When Zn₅Se₄Te (I4̄m2, no. 119) (+1% (100) biaxial strain) is calculated with PET-OMAD-S+D3(BJ) (machine-learned potential), the lowest zone-centre optic mode frequency (negative when imaginary) is 44.17 cm-1.